compound & symmetry & method & static dielectric constant ε$_{0}$ \\
\hline
RhCdTlF$_{6}$ & P312 & GGA-PBEsol & 7.9 \\